PBEsol gives CdHf3N4 [Pm-3m] a density ρ of 12.42 g/cc, an average nearest-neighbor distance of 2.274 angstrom, a unit-cell edge length a of 4.549 angstrom and a Cd-site bond length averaged over the 6 nearest neighbours of 2.274 angstrom.
PBEsol predicts that hexagonal Fe$_{3}$PbSn$_{2}$ [#191] (remark: not the ground state) has a density ρ of 9.597 g/cc, an average nearest-neighbor distance of 2.653 angstrom, a unit-cell edge length a of 5.297 angstrom, a unit-cell parameter c of 4.360 angstrom and a Pb-site bond length averaged over the 6 nearest neighbours of 2.648 angstrom.
r2SCAN gives trigonal PdAuAgSn$_{2}$ [#156] a density ρ of 10.45 g/cc, an average nearest-neighbor distance of 2.748 angstrom, a unit-cell edge length a of 4.540 angstrom, a unit-cell parameter c of 5.774 angstrom and an Ag-site bond length averaged over the 11 nearest neighbours of 2.930 angstrom.
r2SCAN gives rhombohedral LiIrTe$_{2}$ [#166] a density ρ of 8.090 g/cc, an average nearest-neighbor distance of 2.777 angstrom, a unit-cell edge length a of 4.018 angstrom, a unit-cell parameter c of 20.01 angstrom and a Te-site bond length averaged over the 6 nearest neighbours of 2.868 angstrom.
r2SCAN predicts that monoclinic AlGa$_{3}$N$_{3}$Sb [#8] has a density ρ of 4.961 g/cc, an average nearest-neighbor distance of 1.988 angstrom, a unit-cell edge length a of 12.75 angstrom, a lattice parameter b of 3.303 angstrom, a unit-cell parameter c of 6.895 angstrom and a β angle of the conventional unit cell of 112.8 °.
r2SCAN gives Y3SbSe2 [Immm] a density ρ of 5.832 g/cc, an average nearest-neighbor distance of 2.925 angstrom, a unit-cell edge length a of 4.187 angstrom, a lattice parameter b of 5.935 angstrom, a unit-cell parameter c of 12.52 angstrom and a Se-site bond length averaged over the 6 nearest neighbours of 2.941 angstrom.
r2SCAN gives trigonal Sr$_{2}$MgTe$_{3}$ [#164] a density ρ of 4.787 g/cc, an average nearest-neighbor distance of 3.188 angstrom, a unit-cell edge length a of 4.556 angstrom, a unit-cell parameter c of 11.24 angstrom and a Te-site bond length averaged over the 6 nearest neighbours of 3.233 angstrom.
r2SCAN predicts that tetragonal HfTi$_{4}$VN$_{6}$ [#123] has a density ρ of 7.144 g/cc, an average nearest-neighbor distance of 2.081 angstrom, a unit-cell edge length a of 3.026 angstrom, a unit-cell parameter c of 12.81 angstrom and a V-site bond length averaged over the 6 nearest neighbours of 2.116 angstrom.
r2SCAN predicts that cubic MgTiRhGa [#216] has a density ρ of 6.816 g/cc, an average nearest-neighbor distance of 2.686 angstrom, a unit-cell edge length a of 6.202 angstrom and a Ga-site bond length averaged over the 8 nearest neighbours of 2.686 angstrom.
r2SCAN predicts that tetragonal Ta$_{4}$AuIn$_{3}$ [#123] has a density ρ of 13.96 g/cc, an average nearest-neighbor distance of 2.918 angstrom, a unit-cell edge length a of 2.926 angstrom, a unit-cell parameter c of 17.58 angstrom and a Ta-site bond length averaged over the 12 nearest neighbours of 2.988 angstrom.
r2SCAN gives Sn3Si [P-4m2] a density ρ of 5.130 g/cc, an average nearest-neighbor distance of 2.687 angstrom, a mean Si–neighbor distance (4 nearest neighbors) of 2.650 angstrom and a mean Sn–neighbor distance (4 nearest neighbors) of 2.751 angstrom.
PBEsol predicts that orthorhombic Mg$_{2}$Hg$_{2}$S$_{3}$Te [#65] has a density ρ of 6.618 g/cc, an average nearest-neighbor distance of 2.703 angstrom, a unit-cell edge length a of 7.780 angstrom, a lattice parameter b of 11.27 angstrom, a unit-cell parameter c of 3.855 angstrom and a Hg-site bond length averaged over the 6 nearest neighbours of 2.767 angstrom.
r2SCAN gives CdV2Te4 [C2/m] a density ρ of 6.449 g/cc, an average nearest-neighbor distance of 2.776 angstrom, a unit-cell edge length a of 15.05 angstrom, a lattice parameter b of 4.034 angstrom, a unit-cell parameter c of 6.768 angstrom and a β angle of the conventional unit cell of 114.7 °.
r2SCAN predicts that rhombohedral KAg$_{2}$InCl$_{6}$ [#148] has a density ρ of 3.346 g/cc, an average nearest-neighbor distance of 2.634 angstrom, a unit-cell edge length a of 6.771 angstrom, a unit-cell parameter c of 21.84 angstrom and an Ag-site bond length averaged over the 9 nearest neighbours of 3.149 angstrom.
HSE06 gives Tl2AgIrCl6 [P-3m1] a density ρ of 5.165 g/cc, an average nearest-neighbor distance of 2.571 angstrom, a unit-cell edge length a of 7.070 angstrom, a unit-cell parameter c of 6.844 angstrom and a Tl-site bond length averaged over the 9 nearest neighbours of 3.448 angstrom.
r2SCAN predicts that trigonal PbZn$_{3}$S$_{3}$Te [#156] has a density ρ of 5.192 g/cc, an average nearest-neighbor distance of 2.444 angstrom, a unit-cell edge length a of 4.025 angstrom, a unit-cell parameter c of 14.30 angstrom and a Pb-site bond length averaged over the 4 nearest neighbours of 2.840 angstrom.
r2SCAN predicts that hexagonal CaIrP [#187] has a density ρ of 7.393 g/cc, an average nearest-neighbor distance of 2.571 angstrom, a unit-cell edge length a of 3.940 angstrom, a unit-cell parameter c of 4.397 angstrom and an Ir-site bond length averaged over the 3 nearest neighbours of 2.275 angstrom.
r2SCAN predicts that orthorhombic NiPt$_{3}$Co$_{4}$ [#21] has a density ρ of 14.34 g/cc, an average nearest-neighbor distance of 2.575 angstrom, a unit-cell edge length a of 5.292 angstrom, a lattice parameter b of 7.251 angstrom, a unit-cell parameter c of 5.311 angstrom and a Pt-site bond length averaged over the 12 nearest neighbours of 2.627 angstrom.
HSE06 gives orthorhombic AlGaPSb [#26] a density ρ of 4.230 g/cc, an average nearest-neighbor distance of 2.450 angstrom, a unit-cell edge length a of 4.095 angstrom, a lattice parameter b of 7.093 angstrom, a unit-cell parameter c of 6.743 angstrom and a mean Al–neighbor distance (4 nearest neighbors) of 2.502 angstrom.
r2SCAN predicts that monoclinic Ac$_{4}$N$_{2}$O$_{2}$BrCl [#8] has a density ρ of 7.466 g/cc, an average nearest-neighbor distance of 2.632 angstrom, a unit-cell edge length a of 17.15 angstrom, a lattice parameter b of 4.237 angstrom, a unit-cell parameter c of 7.337 angstrom and a β angle of the conventional unit cell of 115.3 °.
r2SCAN predicts that orthorhombic TaW$_{2}$MoSi$_{8}$ [#65] has a density ρ of 8.810 g/cc, an average nearest-neighbor distance of 2.613 angstrom, a unit-cell edge length a of 6.448 angstrom, a lattice parameter b of 15.79 angstrom, a unit-cell parameter c of 3.218 angstrom and a Ta-site bond length averaged over the 10 nearest neighbours of 2.649 angstrom.
r2SCAN predicts that cubic ScCdNi$_{4}$ [#216] (uniaxial [001] strain of -1%) has a density ρ of 8.269 g/cc, an average nearest-neighbor distance of 2.528 angstrom, a min. Ni–1NN distance of 2.391 angstrom, a largest Ni–ligand distance in the first coordination shell of 2.426 angstrom and a ⟨ε$_{⊥}$⟩ of 0.331 %.
PBEsol gives NaCl-type CdSe ((001) in-plane biaxial strain of +2%) a density ρ of 6.949 g/cc, an average nearest-neighbor distance of 2.776 angstrom, a min. Cd–1NN distance of 2.776 angstrom, a largest Cd–ligand distance in the first coordination shell of 2.870 angstrom and a strain perpendicular to the (001) plane of -1.340 %. As measured, unstrained CdSe (P63mc) has a density of 5.653 g/cm³.
r2SCAN predicts that orthorhombic HfGeO$_{4}$ [#47] has a density ρ of 7.914 g/cc, an average nearest-neighbor distance of 1.958 angstrom, a unit-cell edge length a of 3.053 angstrom, a lattice parameter b of 6.553 angstrom, a unit-cell parameter c of 6.609 angstrom and a Ge-site bond length averaged over the 6 nearest neighbours of 1.963 angstrom.
r2SCAN predicts that tetragonal TiRuAl$_{2}$ [#123] has a density ρ of 5.681 g/cc, an average nearest-neighbor distance of 2.616 angstrom, a unit-cell edge length a of 2.996 angstrom, a unit-cell parameter c of 6.607 angstrom and a Ru-site bond length averaged over the 12 nearest neighbours of 2.691 angstrom.
r2SCAN predicts that A15 Mo$_{3}$Pt [#223] has a density ρ of 12.95 g/cc, an average nearest-neighbor distance of 2.566 angstrom, a unit-cell edge length a of 4.985 angstrom and a Pt-site bond length averaged over the 12 nearest neighbours of 2.787 angstrom. As measured, Mo3Pt (Pm-3n) has a = 4.989 Å (A15).
PBEsol gives ZrSnSe2Te2 [C2/m] a density ρ of 6.148 g/cc, an average nearest-neighbor distance of 2.795 angstrom, a unit-cell edge length a of 14.12 angstrom, a lattice parameter b of 3.840 angstrom, a unit-cell parameter c of 7.118 angstrom and a β angle of the conventional unit cell of 119.3 °.
HSE06 gives rhombohedral Sc$_{3}$In$_{2}$AgSe$_{8}$ [#160] a density ρ of 5.089 g/cc, an average nearest-neighbor distance of 2.628 angstrom, a unit-cell edge length a of 7.966 angstrom, a unit-cell parameter c of 19.67 angstrom and a mean distance between the In site and its first-shell neighbors of 2.709 angstrom.
r2SCAN gives hexagonal W$_{3}$V$_{2}$C$_{5}$ [#187] a density ρ of 11.88 g/cc, an average nearest-neighbor distance of 2.154 angstrom, a unit-cell edge length a of 2.889 angstrom, a unit-cell parameter c of 13.79 angstrom and a V-site bond length averaged over the 6 nearest neighbours of 2.139 angstrom.
r2SCAN predicts that rhombohedral KCoS$_{2}$ [#160] has a density ρ of 3.669 g/cc, an average nearest-neighbor distance of 2.500 angstrom, a unit-cell edge length a of 3.488 angstrom, a unit-cell parameter c of 20.90 angstrom and a S-site bond length averaged over the 3 nearest neighbours of 2.310 angstrom.
r2SCAN+D3(BJ) gives rhombohedral C$_{5}$Bi$_{4}$ [#161] a density ρ of 8.941 g/cc, an average nearest-neighbor distance of 1.908 angstrom, a unit-cell edge length a of 8.874 angstrom, a unit-cell parameter c of 14.64 angstrom and a mean distance between the Bi site and its first-shell neighbors of 2.383 angstrom.
r2SCAN gives tetragonal Ni$_{2}$CuPb [#139] a density ρ of 11.74 g/cc, an average nearest-neighbor distance of 2.651 angstrom, a unit-cell edge length a of 3.924 angstrom, a unit-cell parameter c of 7.132 angstrom and a Pb-site bond length averaged over the 12 nearest neighbours of 2.692 angstrom.